DFT results

1. reaction Ru(dmbd)* + O* → Ru(CH3C(CH2)C(CH2)CH2)* + OH* on Ru(10-15), dmbd: 2,3-dimethylbutadiene: rev-vdW-DF2 C–H distance in the transition state, breaking bond 1.50 Å, hydrogen-oxygen distance in the activated complex (bond being formed) 1.29 Å, rigid-slab imaginary frequency at the first-order saddle point, given as a positive number 1425 cm-1, total net Bader charge of the adsorbed species in the TS geometry -0.95 e, zero-point vibrational energy correction to the forward reaction barrier -0.16 eV
2. SiO2 on Si0.75Ge0.25(001) strained to Si, Si dangling bond (backed by two Si and one O) (charge 0; spin moment 1 μB; 0.8 Å into the Si0.75Ge0.25 from the interface; nearest its centre are Si at 0.0 Å, O at 1.6 Å and Si at 2.3 Å) in a stack: PBEsol on HSE06 geometries (remark: atoms' shifts narrowly missed their lab check; one small model of the interface; the alloy is an ordered stand-in) initial-state O 1s binding energy shift due to the defect, for a single atom 4.0 Å from the defect centre 0.09 eV
3. aluminum nitride, Bi substitutional on Al: G0W0 from r²SCAN + r²SCAN relaxation energies (remark: spin-orbit coupling matters here, and is left out; a charge may not be stable; the host's gap may be too narrow; not converged with the cell's size; not checked against measurements) transition level ε(0/-1) measured from the VBM 5.22 eV, transition level ε(-1/-2) measured from the VBM 5.37 eV
4. amorphous gallium zinc oxide with an atomic Ga:Zn ratio of 1:2, O atom (bonded to 1 Ga and 3 Zn at 1.88 to 2.06 Å), no defects, quench #2: r²SCAN with semicore states (remark: such values missed their lab check; a learned potential made the glass; the sign means little, as η is near 1) ¹⁷O C_Q -2.44 MHz
5. anatase TiO2 with 2 In for Ti and 2 interstitial H in 8 formula units, lowest arrangement found, stress-free, space group P1, the ideal anatase cell's axes a ≤ b: r²SCAN+rVV10 (remark: not checked against measurements; includes local shifts around the defects) polar displacement parallel to a averaged over titanium sites 0.014 Å, avg. Ti polar shift ∥ b 0.035 Å, site-averaged Ti polar displacement δc 0.037 Å, ionic polarisation (point-charge model, formal valences) 2.9 μC/cm2
6. GaP [No. 216], 90° Lomer dislocation, Burgers vector 1/2⟨110⟩, line along ⟨110⟩, glide plane (001), core structure: 5/7 ring, dipole array with cores 19 Å apart: dielectric-dependent r²SCAN hybrid on r²SCAN geometries (remark: not checked against measurements; the crystal between the cell's cores is strongly sheared) total dislocation energy per unit length, core plus elastic, averaged over the Ga and P cores 1.227 eV/Å
7. the reaction Mo(CH3C(CH2)(CH3)N)((CH3)3CN)* → Mo((CH3)3CN)* + CH3C(CH2)(CH3)N* on Mo/N-terminated β-Mo2N(001): rev-vdW-DF2 (remark: this method puts whole depositions too far uphill; the program warned about an electronic state) ΔrE for separately adsorbed species 1.12 eV
8. low-density non-crystalline InGaZnO4 (mass density 5.53 g/cm³), O atom (neighbours Ga at 1.90 Å (which has 5 O), In at 2.25 Å (6 O), In at 2.25 Å (6 O), In at 2.32 Å (5 O)), pristine, quenched model 1, 1 eV broadening, energies calibrated against the measured ZnO peak: r²SCAN with a full core hole (remark: such values missed their lab check; a learned potential made the glass) O K-edge XANES onset energy at σ = 0.25 Mb 531.55 eV, center of mass of the O K-edge XAS spectrum between 528 and 548 eV 538.78 eV, O K-edge NEXAFS peak position (1st of 4) 533.0 eV, photon energy of O K-edge absorption peak 2 of 4 534.8 eV, O K-edge absorption peak energy (3rd of 4 peaks) 539.0 eV, E_peak (O K-edge XAS, peak 4 of 4) 546.4 eV
9. LaF3 (0001), reaction La* + F* + SiBr4(g) → LaBr* + SiFBr3(g) at a top La atom (originally bonded to 9 F), 1.33 nm² supercell: RPBE//r²SCAN+rVV10 (remark: not checked against measurements) energy change on ligand uptake -0.40 eV
10. otherwise H-covered Si(001)-2×1, reaction SiH3CH3(g) → SiH2CH3* + H* (dissociative adsorption) at neighbouring atoms of two dimers in one row (bare Si and bare Si), 2.36 nm² cell: rev-vdW-DF2//r²SCAN+rVV10 (remark: not checked against measurements) pre-reaction adsorption energy, negative when bound -0.48 eV, energy change on going from the separated reactants to the product -2.47 eV
11. Al(C2H5)(acac) adsorbed on Al/Rh-terminated RhAl(110), acac: acetylacetonate: rev-vdW-DF2 q_ads (Bader) -0.51 e, Δφ on adsorption at 1.77 nm² per adsorbate -0.47 eV, maximum harmonic vibrational wavenumber of the adsorbate 3035 cm-1
12. single Ti atom on suspended monolayer h-BN with a B monovacancy, 6% biaxial tension applied, where the adatom comes to rest: r²SCAN+rVV10 (remark: this method missed its lab check) d⊥ from the sheet mid-plane 0.60 Å